Mg3Te2Se [Cc]
functional: DFT-r2SCAN
formation energy: -1.19 eV per atom

AgScSe2 [No. 19]
functional: r2SCAN+rVV10
formation energy: -1.26 eV per atom

CuGa15Si16O48 [No. 8]
functional: DFT-r2SCAN
formation energy: -2.41 eV per atom

Ta4NbMo3 [No. 47]
functional: DFT-r2SCAN
formation energy: -0.14 eV per atom

AuGa5Te8 [No. 111]
functional: r2SCAN+rVV10
formation energy: -0.34 eV per atom

CsMn4S8 [No. 166]
functional: DFT-r2SCAN
formation energy: -0.94 eV per atom

HfO2 [No. 29]
functional: DFT-r2SCAN
formation energy: -3.78 eV per atom
measured: HfO2 (monoclinic, P21/c): formation enthalpy -1144.7 kJ/mol, or -3.9547 eV/atom (298 K)

TaS5 [No. 63]
functional: r2SCAN+rVV10
formation energy: -0.49 eV per atom